Simulation summary

Task: estimate the hybrid DFT (HSE06) result for Ba₂CN₂Br₂ (C2/m).
Answer: theoretical band gap 4.98 eV

Q: What does DFT-PBEsol give for Zr₈Zn₃CdO₂ (P1)?
A: The volume is 17.5 Å³ per atom.

Task: estimate the v2-sregTM result for Ga₂Al₂N₃P (R3m).
Answer: density of states within about 0.4 eV of the Fermi level 0.096 states/eV per atom

Task: estimate the r2SCAN0 result for a titanium atom occupying a gadolinium lattice site in monoclinic gadolinium niobate (substituted fraction x = 1/4).
Answer: theoretical gap between filled and empty levels 3.814 eV, net spin moment of the cell 22 μB and largest spin moment on one atom 6.957 μB

Q: What does r2SCAN+rVV10 give for the (1 0 0) surface of zirconium disulfide (P2₁/m) (t_film = 9.6 Å)?
A: The electron affinity is 4.91 eV.

Q: What does r2SCAN+D4 give for an arsenic atom occupying a sulfur lattice site (site 3 of 3) in a sheet of indium sulfide (substituted fraction x = 1/12) (remark: doubtful)?
A: The ionization potential is 6.29 eV.

Q: What does hybrid DFT (HSE06) give for the (0 0 1) surface of NdTeCl (P4/nmm) (t_film = 8.0 Å)?
A: The ionization potential is 6.42 eV.

Q: What does WC give for ordered Cd₀.₅Zn₀.₅Se (Pmn2₁)?
A: The mean electron effective mass is 0.07 electron masses.

Q: What does MS-PBEl give for As substituting for Sb in Zr5Sb3Se (P63/mcm) (1 in 12)?
A: The density of states within about 0.4 eV of the Fermi level is 0.574 states/eV per atom.

Task: estimate the hybrid DFT (HSE06) result for ScSbTe (I4/mmm).
Answer: theoretical gap between filled and empty levels 0.000 eV

Q: What does DFT (r2SCAN) give for Ta₃Mo (P2₁/m)?
A: The volume is 17.3 Å³ per atom.

Task: estimate the DFT-PBEsol result for a neutral Rh-on-Cu antisite in CuRhF6 (R-3) (32-atom cell, from the pure elements).
Answer: formation energy -0.03 eV

Q: What does DFT-PBEsol give for a magnesium atom occupying a palladium lattice site in TaPd (P4/nmm) (substituted fraction x = 1/16)?
A: The density of states within about 0.4 eV of the Fermi level is 0.698 states/eV per atom.

Task: estimate the r2SCAN-L result for a nanosheet of TiSbSe₄ (C2/m) (2-layer-thick film).
Answer: density of states within about 0.2 eV of the Fermi level 0.377 states/eV per atom

Q: What does DFT-PBEsol give for a cadmium atom occupying a palladium lattice site in Y₃PdAg₂ (P3̄m1) (substituted fraction x = 1/6)?
A: The substitution energy is 0.88 eV.

Q: What does hybrid DFT (HSE06) give for the (112̄0) surface of manganese selenide (P6₃/mmc) (t_film = 5.6 Å) (remark: not the ground state)?
A: The net magnetic moment is 2.50 μB per atom.